First-principles data

At the r²SCAN+rVV10 level, 3 Ru atoms clustered on an α-cristobalite SiO2(101) surface having 4.9 single surface hydroxyls (one OH per Si) per nm² (lowest-energy isomer identified, without surface reaction) (remark: this method missed its lab check; may include a change of the surface itself; rests on an intact structure that is metastable against reacting with the surface) shows an energy gain per atom on clustering of isolated adatoms (positive if clustering is favourable) of 1.97 eV, a detachment energy of one atom to an isolated adatom of 3.36 eV, an energy per metal atom referenced to the bulk phase of the metal of 3.94 eV and an average binding energy per atom of the supported cluster, free-atom reference (positive = bound) of 2.73 eV.
According to r²SCAN+rVV10, a 2-atom Ni cluster on Si(111), with one H on each top Si atom (lowest form found, including any reaction with the surface) (remark: this method missed its lab check; an atom lies within the surface; includes the cost of raising sunken adatoms to the surface; it reacts with the surface, and a lower structure may well be missing) has an energy gain per atom on clustering of isolated adatoms (positive if clustering is favourable) of -0.21 eV.
According to rev-vdW-DF2, Ru_2 cluster on hydroxylated α-Al2O3(0001) with 15.3 bridging OH groups per nm² (lowest-energy isomer identified, without surface reaction) (remark: the same calculation in r2SCAN+rVV10 missed its lab check; rests on an intact structure that is metastable against reacting with the surface) has an energy gain per atom on clustering of isolated adatoms (positive if clustering is favourable) of 1.90 eV and a detachment energy of one atom to an isolated adatom of 3.80 eV.
At the DFT (PBEsol) level, a 4-atom Mo cluster on TiN(111), with a full layer of O in the places of the next N (lowest form found, unreacted with the surface) (remark: the same calculation in r2SCAN+rVV10 missed its lab check; an idealized termination) shows an energy gain per atom on clustering of isolated adatoms (positive if clustering is favourable) of 0.47 eV, a detachment energy of one atom to an isolated adatom of 1.40 eV, an energy per metal atom referenced to the bulk phase of the metal of 2.66 eV, an average binding energy per atom of the supported cluster, free-atom reference (positive = bound) of 4.46 eV and a dissociation energy into adsorbed 2-atom and 2-atom clusters of 2.75 eV.
At the r²SCAN+rVV10 level, monolayer MoS2 with an adsorbed Pd_6 cluster (lowest-energy isomer identified, without surface reaction) (remark: this method missed its lab check) shows an energy gain per atom on clustering of isolated adatoms (positive if clustering is favourable) of 0.31 eV, a detachment energy of one atom to an isolated adatom of 0.51 eV, an average binding energy per atom of the supported cluster, free-atom reference (positive = bound) of 2.95 eV, a dissociation energy into adsorbed 4-atom and 2-atom clusters of 0.80 eV and a dissociation energy into adsorbed 3-atom and 3-atom clusters of 0.78 eV.
According to r²SCAN+rVV10, a 6-atom Co cluster on bare θ-TaN(0001), ending in Ta (lowest form found, unreacted with the surface) (remark: this method missed its lab check; the program warned about an electronic state; the slab's magnetism may be an artefact) has an energy gain per atom on clustering of isolated adatoms (positive if clustering is favourable) of 0.09 eV, a detachment energy of one atom to an isolated adatom of 0.20 eV, an average binding energy per atom of the supported cluster, free-atom reference (positive = bound) of 4.88 eV, a dissociation energy into adsorbed 4-atom and 2-atom clusters of 0.65 eV and a dissociation energy into adsorbed 3-atom and 3-atom clusters of 0.75 eV.
According to HSE06+D3(BJ)//r²SCAN+rVV10, Ir6 cluster adsorbed on clean alpha-MoO3(010) (lowest-energy isomer identified, without surface reaction) (remark: the same calculation in r2SCAN+rVV10 missed its lab check; the program warned about an electronic state; the flat form isn't level) has an energy gain per atom on clustering of isolated adatoms (positive if clustering is favourable) of 0.54 eV and an average binding energy per atom of the supported cluster, free-atom reference (positive = bound) of 4.42 eV.
According to RPBE, a 6-atom Cu cluster on bare β-Mo2N(001) (lowest-energy isomer identified, without surface reaction) (remark: the same calculation in r2SCAN+rVV10 missed its lab check; the flat form isn't level) has an energy gain per atom on clustering of isolated adatoms (positive if clustering is favourable) of 0.11 eV, a detachment energy of one atom to an isolated adatom of -0.04 eV, an energy per metal atom referenced to the bulk phase of the metal of 0.30 eV, an average binding energy per atom of the supported cluster, free-atom reference (positive = bound) of 2.74 eV and a dissociation energy into adsorbed 3-atom and 3-atom clusters of 0.65 eV.
At the r²SCAN+rVV10 level, a 5-atom Al cluster on bare ZrN(100) (lowest form found, unreacted with the surface) (remark: this method missed its lab check) shows an energy gain per atom on clustering of isolated adatoms (positive if clustering is favourable) of 0.18 eV, a detachment energy of one atom to an isolated adatom of -0.02 eV, an energy per metal atom referenced to the bulk phase of the metal of -0.01 eV, an average binding energy per atom of the supported cluster, free-atom reference (positive = bound) of 3.75 eV and a dissociation energy into adsorbed 3-atom and 2-atom clusters of -0.02 eV.
According to DFT (PBEsol), 3-atom Rh nucleus on a Cu(111) substrate (lowest-energy isomer identified, without surface reaction) (remark: the same calculation in r2SCAN+rVV10 missed its lab check) has an energy gain per atom on clustering of isolated adatoms (positive if clustering is favourable) of 0.83 eV, a detachment energy of one atom to an isolated adatom of 1.45 eV, an energy per metal atom referenced to the bulk phase of the metal of 1.67 eV and an average binding energy per atom of the supported cluster, free-atom reference (positive = bound) of 5.01 eV.
At the DFT (PBEsol) level, a 2-atom Cu cluster on Ru(0001), with a full layer of H in fcc hollows (lowest-energy isomer identified, without surface reaction) (remark: the same calculation in r2SCAN+rVV10 missed its lab check; rests on an intact structure that is metastable against reacting with the surface) shows an energy gain per atom on clustering of isolated adatoms (positive if clustering is favourable) of 0.19 eV, a detachment energy of one atom to an isolated adatom of 0.38 eV, an energy per metal atom referenced to the bulk phase of the metal of 1.07 eV and an average binding energy per atom of the supported cluster, free-atom reference (positive = bound) of 3.01 eV.
At the RPBE level, a 3-atom Ru cluster on bare NiSi(010), in the setting Pnma, whose b is the shortest axis (most stable structure found, including reactions with the surface) (remark: the same calculation in r2SCAN+rVV10 missed its lab check; may include a change of the surface itself; it reacts with the surface, and a lower structure may well be missing; the thin slab distorts; the surface is metastable, as it has a lower form) shows an energy gain per atom on clustering of isolated adatoms (positive if clustering is favourable) of 0.02 eV, an energy per metal atom referenced to the bulk phase of the metal of -0.38 eV and an average binding energy per atom of the supported cluster, free-atom reference (positive = bound) of 6.36 eV.